DFT results

O interstitial at the asymmetric 22° (10 -9 -1 7)/(5 -11 6 7) grain boundary in hcp Ru, ML-potential energy ranking 85 of 136 (1 = lowest energy), solute loading 0.84 atoms per nm² / LAK + Landauer transport (remark: the same calculation in r2SCAN missed its lab check on pure metals' clean boundaries) / ΔγGB (specific resistance change from the clean GB) 0.059 fΩ m² / resistance-area product 0.723 fΩ m² / electron reflection coefficient R (mean), (10 -9 -1 7) side incidence 53.0 % / electron reflection coefficient R (mean), (5 -11 6 7) side incidence 54.1 % / areal Landauer conductance 0.7402 ×10¹⁵ S/m²
C at the Σ3 (111)[1-10] symmetric tilt grain boundary in bcc W, interstitial, 1.44 solute atoms per nm² / PBEsol + Landauer transport (remark: the same calculation in r2SCAN missed its lab check on pure metals' clean boundaries; may not be converged) / ΔγGB (specific resistance change from the clean GB) -0.11 fΩ m² / resistance-area product 1.30 fΩ m² / average reflection probability R 54.7 % / areal Landauer conductance 0.4201 ×10¹⁵ S/m²
Σ5 (310)[001] symmetric tilt GB in CsCl-type NiAl with W on Ni sites, 1.29 solutes per nm² of boundary / r²SCAN + Landauer transport (remark: this method missed its lab check on pure metals' clean boundaries; may not be converged) / ΔγGB (specific resistance change from the clean GB) 0.325 fΩ m² / resistance-area product 0.900 fΩ m² / average reflection probability R 47.4 % / areal Landauer conductance 0.5266 ×10¹⁵ S/m²
Ni at the Σ5 [001] symmetric tilt grain boundary with (310) boundary plane in fcc Cu, dopant on Cu site, 2.47 dopant atoms/nm² / r²SCAN + Landauer transport (remark: this method missed its lab check on pure metals' clean boundaries; the solute hardly binds there; the solute's site lies off the boundary plane) / ΔγGB (specific resistance change from the clean GB) 0.040 fΩ m² / resistance-area product 0.193 fΩ m² / average reflection probability R 18.1 % / areal Landauer conductance 0.9368 ×10¹⁵ S/m²
Cl at the Σ5 twist boundary on the (001) plane of bcc Mo, interstitially segregated, 2.01 solute atoms per square nanometre / r²SCAN + Landauer transport (remark: this method missed its lab check on pure metals' clean boundaries; may not be converged) / ΔγGB (specific resistance change from the clean GB) 0.29 fΩ m² / resistance-area product 1.40 fΩ m² / average reflection probability R 63.4 % / areal Landauer conductance 0.4519 ×10¹⁵ S/m²
interstitial carbon at the Σ3 (112)[1-10] symmetric tilt grain boundary in RuAl with the CsCl structure, 2.29 solutes per nm² of boundary / LAK + Landauer transport (remark: the same calculation in r2SCAN missed its lab check on pure metals' clean boundaries) / ΔγGB (specific resistance change from the clean GB) 0.179 fΩ m² / resistance-area product 0.877 fΩ m² / average reflection probability R 54.5 % / areal Landauer conductance 0.6215 ×10¹⁵ S/m²
P at the Σ3 (112)[1-10] symmetric tilt grain boundary in fcc Rh, interstitial, 2.83 solute atoms per nm² / PBEsol + Landauer transport (remark: the same calculation in r2SCAN missed its lab check on pure metals' clean boundaries; may not be converged) / ΔγGB (specific resistance change from the clean GB) -0.023 fΩ m² / resistance-area product 0.362 fΩ m² / average reflection probability R 45.4 % / areal Landauer conductance 1.254 ×10¹⁵ S/m²
S at the symmetric Σ9 (221)[1-10] tilt GB in Ir (fcc), dopant on Ir site, 4.51 dopant atoms/nm² / PBEsol + Landauer transport (remark: the same calculation in r2SCAN missed its lab check on pure metals' clean boundaries; may not be converged) / ΔγGB (specific resistance change from the clean GB) 0.162 fΩ m² / resistance-area product 0.772 fΩ m² / average reflection probability R 60.4 % / areal Landauer conductance 0.7821 ×10¹⁵ S/m²
Ti at the Σ5 [001] symmetric tilt grain boundary with (310) boundary plane in fcc Al, dopant on Al site, 3.96 dopant atoms/nm² / r²SCAN + Landauer transport (remark: this method missed its lab check on pure metals' clean boundaries; the solute hardly binds there; the solute's site lies off the boundary plane; the solute changed the boundary's structure; may not be converged) / ΔγGB (specific resistance change from the clean GB) 0.486 fΩ m² / resistance-area product 0.831 fΩ m² / average reflection probability R 54.4 % / areal Landauer conductance 0.6550 ×10¹⁵ S/m²
interstitial O at the Σ11 (113)[1-10] symmetric tilt grain boundary in fluorite CoSi2, 2.13 solutes per nm² of boundary / LAK + Landauer transport (remark: the same calculation in r2SCAN missed its lab check on pure metals' clean boundaries; may not be converged) / ΔγGB (specific resistance change from the clean GB) 0.47 fΩ m² / resistance-area product 2.53 fΩ m² / average reflection probability R 66.9 % / areal Landauer conductance 0.2638 ×10¹⁵ S/m²
Mn on the Ni site at the (110) twin boundary in MnP-type NiSi, 1.47 solutes per nm² of boundary / r²SCAN + Landauer transport (remark: this method missed its lab check on pure metals' clean boundaries; the functionals differ widely on the added resistance; what a magnetic solute adds depends strongly on the functional; the functionals differ on the solute's moment; may not be converged) / ΔγGB (specific resistance change from the clean GB) 0.14 fΩ m² / resistance-area product 1.31 fΩ m² / average reflection probability R 44.2 % / areal Landauer conductance 0.3377 ×10¹⁵ S/m²
P on the Al site at the (112)[1-10] symmetric tilt grain boundary of θ-CuAl2, 1.21 solutes per nm² of boundary / LAK + Landauer transport (remark: the same calculation in r2SCAN missed its lab check on pure metals' clean boundaries; may include another fault beside the boundary; a lower structure may exist; may not be converged) / ΔγGB (specific resistance change from the clean GB) 0.11 fΩ m² / resistance-area product 0.723 fΩ m² / average reflection probability R 41.3 % / areal Landauer conductance 0.5717 ×10¹⁵ S/m²
P on the Ti sublattice at the (131) twin in C54 TiSi2, 1.37 nm⁻² solute, setting a < b < c / LAK + Landauer transport (remark: the same calculation in r2SCAN missed its lab check on pure metals' clean boundaries; may not be converged) / ΔγGB (specific resistance change from the clean GB) -0.21 fΩ m² / resistance-area product 1.70 fΩ m² / average reflection probability R 51.6 % / areal Landauer conductance 0.3040 ×10¹⁵ S/m²
S on the Sc site at the Σ5 (310)[001] symmetric tilt grain boundary of L1_2 Al3Sc, 0.95 solutes per nm² of boundary / LAK + Landauer transport (remark: the same calculation in r2SCAN missed its lab check on pure metals' clean boundaries; may not be converged) / ΔγGB (specific resistance change from the clean GB) 0.27 fΩ m² / resistance-area product 2.08 fΩ m² / average reflection probability R 54.6 % / areal Landauer conductance 0.2624 ×10¹⁵ S/m²
Mo substituting for Si at the (112)[1-10] symmetric tilt grain boundary in C11b MoSi2, 1.22 solute atoms per nm² / LAK + Landauer transport (remark: the same calculation in r2SCAN missed its lab check on pure metals' clean boundaries; may not be converged; sensitive to the cell, as the crystal has few channels) / ΔγGB (specific resistance change from the clean GB) -4.3 fΩ m² / resistance-area product 12.0 fΩ m² / average reflection probability R 58.3 % / areal Landauer conductance 0.04847 ×10¹⁵ S/m²